Simulation summary

bare GaAs(110) surface, reaction AsH3(g) → AsH2* + H* (dissociative adsorption; AsH2 goes to the Ga atom and H to the N atom) at two bonded surface atoms (bare Ga and bare N), 1.35 nm² supercell; r2SCAN+rVV10; As–Ga distance for the bond formed in the reaction, in the product: 2.44 Å; H–N distance for the bond formed in the reaction, in the product: 1.03 Å